DFT results

Task: estimate the optPBE-vdW result for rock-salt CaO (Fm-3m).
Answer: bulk modulus K 108 GPa
Measurements on it find a bulk modulus of 105.9 GPa (polycrystal, 298 K, adiabatic).

Task: estimate the PBEsol result for orthorhombic NiCr5Nb6 (Immm) (cell parameters taken from Nb6Mo5Ni).
Answer: bulk modulus K 134 GPa

Task: estimate the r²SCAN result for MgCuInTe3 (Cm).
Answer: bulk modulus K 44 GPa

Task: estimate the r²SCAN result for Cs2PtBr6 (Fm-3m) (on the lattice of Cs2NpBr6).
Answer: bulk modulus K 5 GPa

Q: What does PBEsol+U give for AuScO2 (R-3m)?
A: The bulk modulus K is 150 GPa.

Q: What does SevenNet-l3i5 (machine-learned potential) give for ScTiNi4Al2 (P-6m2)?
A: The bulk modulus K is 152 GPa.

Q: What does PBEsol give for rhombohedral PtLa2Ba (R-3m)?
A: The bulk modulus K is 20 GPa.

Task: estimate the PBEsol result for tetragonal Al2NiIr2CrTi2 (P-4m2).
Answer: bulk modulus K 209 GPa

Task: estimate the PBEsol result for Ba5Mg (C2/m).
Answer: bulk modulus K 10 GPa

Q: What does PET-OMat-S+D3(BJ) (machine-learned potential) give for SnZrVS6 (P3m1)?
A: The bulk modulus K is 40 GPa.

Q: What does PET-MAD-S 1.6 (machine-learned potential) give for tetragonal MoHf4N4 (I4/m) (cell parameters taken from Hf4ZrN4)?
A: The bulk modulus K is 187 GPa.

Q: What does PBEsol give for hexagonal rubidium hexafluorouranate(IV) (Rb2UF6) (P-62m)?
A: The bulk modulus K is 47 GPa.

Task: estimate the vdW-DF-cx result for 1T-PtS2 (P-3m1).
Answer: bulk modulus K 56 GPa

Task: estimate the r²SCAN result for Y2TeS (R3m).
Answer: bulk modulus K 79 GPa

Q: What does PBEsol give for Zr6CBi (R-3)?
A: The bulk modulus K is 109 GPa.

Task: estimate the SevenNet-l3i5 (machine-learned potential) result for rhombohedral Ti3Al4C6 (R-3m).
Answer: bulk modulus K 195 GPa

Q: What does PBEsol give for tetragonal Ni2FeMg5O8 (P4/mmm) (remark: not the ground state)?
A: The bulk modulus K is 154 GPa.

Task: estimate the PET-OMat-S (machine-learned potential) result for monoclinic Ni2YbO4 (C2/m).
Answer: bulk modulus K 147 GPa

Q: What does r²SCAN give for Ca2MgAg4Zn3 (P-4m2)?
A: The bulk modulus K is 60 GPa.

Q: What does PET-MAD-S 1.6 (machine-learned potential) give for orthorhombic Cd4SeSPo2 (Aem2)?
A: The bulk modulus K is 43 GPa.

Q: What does r²SCAN give for cubic Mo2Ta (Fd-3m)?
A: The bulk modulus K is 247 GPa.

Task: estimate the PBEsol result for tetragonal Hf2AlRbO6 (P4/mmm).
Answer: bulk modulus K 159 GPa

Q: What does PBEsol give for tetragonal AgCoCaSi2 (I-4m2)?
A: The bulk modulus K is 105 GPa.

Q: What does PBEsol give for monoclinic CdSn2Pb3S6 (C2/m)?
A: The bulk modulus K is 60 GPa.